Compound  Case  Theory  Remark  Electron affinity χ [eV]
Mo1 Se1 Te1  2D slab  PBE  doubtful  4.22
Pd1 Pt1 S2 Se2  2D slab, εxx = +1.5%, other strain components zero, x ∥ shortest lattice vector  PW91  doubtful  4.60
InSbSe3  sheet, on the lattice of BiSbSe3  RPBE  doubtful  4.86
ordered MoSe₀.₅S₁.₅  2D slab, -1.6% uniaxial strain along the shortest lattice vector  HSE06@PBE  -  3.53
Hf1 Se6 Sn1 Zr1  2D slab  LDA  -  6.00
Sb2 Se2 Te1  2D slab, biaxially strained in plane by +1.5%  HSE06@PBE  -  4.70
ordered Hf₀.₅Ti₀.₅Se₂  2D slab, biaxially strained in plane by +0.75%  PBE  -  5.31
S2 Ti1  2D slab, lattice fixed to that of TiSe₂  HSE06  -  5.38